1. monoclinic ordered W0.5Mo0.5S0.5TeSe0.5 in Pm: HSE06+D3 energy relative to the composition-weighted average of WMoSSe3 and WMoSTe3 in their Pm forms 1.063 meV/atom